Calculated properties

With DFT (r2SCAN), we obtain for Sr2Nb2O5 (I4/mmm) a total magnetic moment per atom of 0.00 μ_B/atom.
With DFT (r2SCAN), we obtain for Li3CaTeI3 (Pm) a total magnetic moment per atom of 0.00 μ_B/atom.